DFT results

Si(111) with a single hydrogen atom chemisorbed on each first-layer silicon atom, etch step (*Si)GeBr3 + H2O(g) → *SiH + GeBr3(OH)(g) (H2O breaking the last Ge-Si back bond), 1.15 nm² cell by r2SCAN+rVV10 -> ΔZPE‡ (relative to the adsorbed state) -0.09 eV, zero-point energy correction to the TS energy with respect to the isolated reactants -0.05 eV, zero-point energy term in the adsorption energy of the pre-reaction complex 0.05 eV, change in zero-point energy from isolated reactants to isolated products -0.03 eV
atomic Cl adsorbed on Mo(321) by rev-vdW-DF2 (remark: this method missed its lab check on binding energies) -> G_ads (harmonic), 10 Pa, 200 °C -3.70 eV, G_ads (harmonic), 10 Pa, 300 °C -3.50 eV, G_ads (harmonic), 10 Pa, 400 °C -3.29 eV
hydroxylated α-Al2O3(0001) slab carrying 15.3 bridging OH groups per square nanometer of surface, C atom (in C2H6AlO; bonded to 3 H and C) of the adsorbed product of the step O-AlEt2* + H2O → O-AlEt(OH)* + C2H6 (earlier: AlEt3 monomer binds at O-H and loses Et as C2H6), coverage 0.73 per nm² by PBEsol ΔSCF on r2SCAN+rVV10 geometries (remark: its lab check passed, but had no case like this; the product may have lower forms) -> C 1s binding energy (referenced to the vacuum level of the adsorbate-free surface, calibrated to one measured line) 288.94 eV
regular O atom near the a-SiO2/a-InGaZnO4 interface (model 2), 5.7 Å into the amorphous SiO2 from interface 1, total charge +1, reaction: O-H → H on another O, sought towards the channel's middle by r²SCAN (remark: one path at one site in one model; may include a change elsewhere in the stack; only H's modes are counted; not checked against measurements) -> zero-point energy correction to the forward activation energy, with hydrogen -0.117 eV, zero-point vibrational energy (ZPVE) correction to the forward barrier height, deuterium case -0.083 eV, ΔE_ZPE,rev (H) -0.129 eV, ΔZPE of the reverse barrier with deuterium -0.091 eV, zero-point energy correction to the reaction energy, with hydrogen 0.012 eV, reaction-energy shift from zero-point motion for ²H 0.009 eV
Ia-3 In2O3 with 9.5×10²⁰ Sn atoms/cm³ occupying 3.12% of the In positions, periodic array of neutral dopants, site beside 6 O, at the undoped r2SCAN lattice, site symmetry -3 by r²SCAN (remark: the same calculation in HSE06 missed its lab check; another form is close in energy, and other methods may prefer it) -> Δm*_opt/m*_opt due to SOC (rigid-band undoped host, same electron count) 0.0 %
NiSi(010) (clean surface, Pnma indexing, b = shortest axis), Si atom (bonded to 3 C and N) of intact adsorbed SiMe3(NMe2), coverage 0.89 per nm² by PBEsol ΔSCF on r2SCAN+rVV10 geometries (remark: its lab check passed, but had no case like this; the thin slab distorts; the surface is metastable, as it has a lower form; the hole is probably overscreened in this small cell) -> Si 2p3/2 BE (vs. E_F, one-point calibration to experiment) 101.66 eV, ΔBE(Si 2p3/2) vs. the substrate peak 1.89 eV
polar Pca2₁ phase of Hf0.5Zr0.5O2 with 6.25 cat.% Dy and compensating vacancies on 1.56% of O sites, stress-free, one quasi-random Hf15Zr15Dy2O63 cell, single domain, axis 1 the long one and 3 along the polarization as counted from fluorite by r²SCAN (remark: not checked against measurements) -> stiffness matrix element C44 85 GPa, stiffness matrix element C55 77 GPa, stiffness matrix element C66 113 GPa
the reaction Ta(NH3)Cl3* → Ta(NH3)Cl2* + Cl* on N-terminated ε-TaN(10-11) by r2SCAN+rVV10//rev-vdW-DF2 (remark: this method puts whole depositions too far uphill) -> energy change of the surface reaction, each species adsorbed on its own -0.55 eV